crystal; space group; theory; calculated band gap [eV]
LiCdSb; Pnma; HSE; 0.48
Zr2V2O9; Cmce; r²SCAN; 3.34
Sn(NH3)Br2; Cm; HSE; 3.44
Li2ZrCl6; P-31m; HSE; 4.50